Within ωB97X-D3(BJ), gaseous SbH2(NMe2)⁻ (doublet, anion of: (dimethylamido)dihydridoantimony) (remark: the ion is at best metastable) is found to have a maximum integrated Hirshfeld spin density on one terminal H atom directly bound to the central Sb of 0.10 and a dimethylamido ligand spin population from Hirshfeld analysis of 0.26.